According to transition-state theory on HSE06//r²SCAN+rVV10 with r²SCAN+rVV10's prefactor, one In adatom on Si(111):F (one F on each surface Si) (remark: the same calculation in r2SCAN+rVV10 missed its lab check on barriers; the program warned about an electronic state; an idealized termination) has a single-path hopping rate in the most favorable direction at 25 °C of 3.9e+10 s⁻¹.
According to HSE06, Ag on Si's site in Si2CN4 (Aea2) has a ZPL (h⁺ capture at q = -3) of 3.59 eV, an E_rel (h⁺ capture at q = -3) of 0.68 eV, an average phonon energy for hole capture in charge state -3 of 93 meV, a classical hole capture barrier (q = -3) of 3.14 eV, a luminescence peak if a centre of charge -3 captures a hole radiatively of 2.91 eV and an emission FWHM at room temperature for hole capture in charge state -3 of 0.61 eV.
According to r²SCAN+rVV10, EtOH adsorbed on GaAs(110), with one OH on each top Ga and one H on each top As (associative (non-dissociative) adsorption at 0.74 nm⁻²) (remark: the surface is metastable, as it has a lower form) has an adsorption-induced deformation energy of the surface of 0.07 eV, an adsorbate deformation energy of 0.02 eV, an adsorbate-surface interaction energy E_int at the adsorbed geometry of -0.93 eV and a nonlocal correlation contribution to the adsorption energy (dispersion) of -0.19 eV.
According to HISS, an O interstitial near the Al2O3/Al0.25Ga0.75N(0001) interface (0.5 Å into the Al0.25Ga0.75N from interface 1, the Ga face, (0001), of Al0.25Ga0.75N against Al2O3, bonded to 1 Al + 3 Ga at charge +2, bonded to 1 Al + 2 Ga at charge -2) (remark: one site in one model; a metastable level in HSE06; includes a wider rearrangement of the stack; its depth differs with its charge; the same calculation in HSE06 missed its lab check) has a (0/-1) charge transition level above the VBM of Al0.25Ga0.75N of 3.90 eV.
According to r²SCAN+rVV10//rev-vdW-DF2, SiH3N(CH3)2* dissociation to N(CH3)2* and SiH3* on the Si-terminated NbSi2(10-12) surface at a precoverage of 5.2 I nm⁻² (supercell area of 1.53 nm²) (remark: the same calculation in rev-vdW-DF2 missed its lab check on clean surfaces' barriers; an adsorbed state may be short-lived; the layer rearranges into a higher form than its reference, and a lower one may exist; further bonds break past the saddle) has a forward barrier Ea,fwd, referenced to the adsorbed reactant of 1.64 eV.
At the ωB97M-V//ωB97X-D3(BJ) level, the gas-phase dissociative ionization e⁻ + ScPhCl2 → ScPhCl⁺ + Cl + 2 e⁻ (remark: not checked against measurements) shows a thermodynamic energy threshold E_thr at 0 K of 11.38 eV.
According to HSE06-D3(BJ)//r²SCAN+rVV10, the reaction SiH4(g) → SiH3* + H* (dissociative adsorption; SiH3 goes to the N rest atom and H to the In adatom) at an adatom and the nearest rest atom (bare In and bare N) on clean InN(000-1)-2×2 with In adatoms (1.30 nm² cell) (remark: not checked against measurements) has an energy of adsorption before reaction, with negative values for bound states of -1.00 eV and an energy change on going from the separated reactants to the product of -3.61 eV.
At the HSE06-D3(BJ)//r²SCAN+rVV10 with a ωB97M-V cluster correction level, the etch step (*O)2SiF2 + CF2(g) → (*O)SiF2-CF2-*O (CF2 inserting into the Si-O back bond; once the site has reacted with 1 HF) on amorphous SiO2 surface with 4.1 fluorine atoms per square nanometer (initial bond lengths of one Si at the site: Si–F 1.56, 1.57 Å and Si–O 1.60, 1.60 Å, 1.60 Å bond cleaved, 1.45 nm² cell) (remark: r2SCAN+rVV10 missed its lab check on barriers; one patch of a glass that a learned potential made; one site of one small amorphous model; the surface is metastable, as it has a lower form) shows a reaction barrier measured from the adsorbed initial state of 0.82 eV, an E(TS) − E(separated reactants) of 0.59 eV, a ΔE‡_rev of 1.19 eV and an overall barrier height (largest energy of any state relative to any preceding state) of 0.82 eV.